With HSE06, we obtain for an adatom of H on free-standing monolayer WSe2 (2H) under 2% biaxial tension (remark: the same atoms are lower as another defect; not checked against measurements) a binding energy of the free neutral atom to the sheet (positive if bound) of 0.29 eV.